DFT results

Compound & Symmetry & Functional & Colour CIELAB (L*) & Colour CIELAB (a*) & Colour CIELAB (b*) & Colour CIELAB (C*) \\
\hline
Mg2PtSrZn & I4mm & DFT (r2SCAN) & 87 & -5 & 11 & 12 \\